Simulation summary

HSE06 gives F-decorated O vacancy near the interface of amorphous Al2O3 on amorphous In3GaZn2O8 (2.2 angstroms inside the Al2O3 (amorphous) from interface 1) (remark: one site in one model; a nearby site is lower; a lower state of another sort isn't counted; a lower structure may be missing; not checked against measurements) a F binding energy with EF at the valence band edge of a-In3GaZn2O8 (free-atom reference, positive = bound) of 3.35 eV, an E_bind of F (isolated-atom reference, positive = stable against loss of the atom), EF at mid-gap of amorphous In3GaZn2O8 of 4.48 eV and a binding energy with respect to atomic F (positive = exothermic binding) at EF = EC of amorphous In3GaZn2O8 of 5.62 eV.
a mean-field microkinetic model on RPBE//rev-vdW-DF2 (worse than guessing on published processes) gives the Mo(CH2CHCHCH2)3/HCOOH thermal ALD process for Mo on Mo(110) (doses: 10 Pa for 2 s then 100 Pa for 10 s, with 5 s purges) (remark: this model missed its lab check; the precursor already loosens a ligand as it lands; the model has no sink for the precursor's carbon, so any that stays limits growth; no sign that the precursor is stable; saturation is unsure, as dense layers rebuild the surface) a maximum ALD window temperature in a 50–400 °C scan of 400 °C.
r2SCAN gives H migration by the interstitial mechanism in Ni2Si (Pnma) (at the highest saddle for diffusion within the (100) plane, H next to 2 Ni and 2 Si) a QTAIM atomic charge q(H) of -0.40 e and a V_Bader(H) of 3.2 Å³.
CCSD(T)//PBE0-D3(BJ) predicts that the gas-phase reaction AsH2Ph → AsH + C6H6 (remark: not checked against measurements; the products need a change of spin) has an enthalpy of activation, ΔH‡, at T = 298 K for one step of 189.4 kJ/mol.